Simulation summary

Task: estimate the transition-state theory on rev-vdW-DF2//r2SCAN+rVV10 (no better than guessing on published processes) result for the initial uptake of RuO4 after the inhibitor butanethiol (100 Pa; a layer with a one-molecule gap in each cell wherever it stays) on clean TiN(100) vs. amorphous Si$_{3}$N$_{4}$ (4.3 NH$_{2}$/nm², 4.3 NH/nm²) (precursor at 10 Pa) (remark: this method missed its lab check on sticking probabilities; first steps on ideal surfaces, not a film's selectivity; one patch of a glass that a learned potential made; the limits are for a further step that takes 1 s or no time; the slab has a lower form; this approach missed its lab check on selectivity; uptake on TiN(100) is rough).
Answer: lower bound on log₁₀(r_TiN(100)/r_Si$_{3}$N$_{4}$) at 350 °C 4.3 and upper limit of log10 of the uptake rate on TiN(100) over that on Si$_{3}$N$_{4}$ at 350 °C 6.7